Computed values

formula	symmetry	theory	net magnetic moment μ [μB/atom]
CaLa2VO6	P21/c	r²SCAN+U	0.10
CrK2Se3	C2/c	r²SCAN+rVV10	0.33
La6Co3Ga	P21/m	DFT (r2SCAN)	0.00
Pu3BaCs2O12	P-1	r²SCAN+U	0.11
PuLiCsCl5	C2/c	r²SCAN+U	0.62
MnGdCl6	C2	r²SCAN+U+rVV10	0.38
Sn4V6Zr	R-3m	DFT (r2SCAN)	0.03
Sr2La2CoW2O12	R-3m	r²SCAN+U	0.16